Calculated properties

crystal & case & functional & remark & result \\
\hline
PEt3 adsorbed on hydroxylated α-Al2O3(0001), with 15.3 bridging OH per nm² & coverage 0.73 per nm², intact & ωB97M-V//r2SCAN+rVV10 & not checked against measurements & ΔE$_{ads}$ (negative means binding) -0.81 eV \\
RuCpEt(CO)2 adsorbed on α-cristobalite SiO2(101) with 2.4 OSiMe3 and 2.4 OH per nm² & adsorbed as the whole molecule, 0.61 per square nanometre & rev-vdW-DF2//r2SCAN+rVV10 & not checked against measurements; one of several forms of this termination & ΔE$_{ads}$ (negative means binding) -0.48 eV \\
Si(100)-(2×1) with one F on each dimer atom and adsorbed HfCl$_4$ & adsorbed as the whole molecule, 0.85 per square nanometre & RPBE-D3//r2SCAN+rVV10 & not checked against measurements; at best metastable, as a reacted form is lower in r2SCAN+rVV10 & ΔE$_{ads}$ (negative means binding) -0.23 eV \\
tBuOH adsorbed on fluorinated monoclinic HfO2(-111), with 18.3 F per nm² & adsorbed as the whole molecule, 0.76 per square nanometre & rev-vdW-DF2//r2SCAN+rVV10 & not checked against measurements; the surface is metastable, as it has a lower form; a bond of the surface opens & ΔE$_{ads}$ (negative means binding) -1.18 eV \\
BH3 adsorbed on Ru(0001) precovered with 5.9 Cl per nm² & 1.02 nm² cell & RPBE//rev-vdW-DF2 & the same calculation in rev-vdW-DF2 missed its lab check on clean surfaces & binding energy to the surface (negative if bound) -1.55 eV; change in adsorption energy relative to the clean surface (positive = weaker binding) 0.82 eV \\
F adatom on a bare GaN(10$\bar{1}$0) slab & at an adsorbate coverage of 1.01 per square nanometre & ωB97M-V//r2SCAN+rVV10 & not checked against measurements & ΔE$_{ads}$ (negative means binding) -3.75 eV; adsorption energy referenced to half a gas-phase F$_2$ molecule -2.93 eV \\
C(CH$_2$CH$_3$)CH$_2$CH$_2$CHCHCH ring adsorbed on Mo(321) & - & RPBE//rev-vdW-DF2 & the same calculation in rev-vdW-DF2 missed its lab check & binding energy to the surface (negative if bound) -1.15 eV; E$_f$ (vs. CH$_4$(g), H$_2$(g)) 7.55 eV \\
NH$_2$ on an otherwise clean Ir(111) surface & adsorbed as the whole molecule, 0.98 per square nanometre & rev-vdW-DF2 & the same calculation in r2SCAN+rVV10 missed its lab check & ΔE$_{ads}$ (negative means binding) -3.01 eV \\